Calculated properties

Within r²SCAN, the Au interstitial in hafnium zirconate (HfZrO4) (P21) (an ordered alloy) is found to have a d_min(Au–O), q = +4 of 1.96 Å, a d_min(Au–O), q = +3 of 1.96 Å, a d_min(Au–O), q = +1 of 2.10 Å and a d_min(Au–O), q = -1 of 2.43 Å.

Within DD-RSH-CAM, a substitutional Au impurity at the Sc site in cubic scandium sesquioxide (on the 24d site with 6 O neighbours at a mean 2.12 Å) is found to have a d_min(Au–O), q = +2 of 2.00 Å, an Au dopant offset from the lattice site at q = +2 of 0.07 Å, a d_min(Au–O), q = +1 of 1.97 Å, an Au dopant offset from the lattice site at q = +1 of 0.08 Å, a d_min(Au–O), q = 0 of 1.96 Å and an Au dopant offset from the lattice site at q = 0 of 0.21 Å.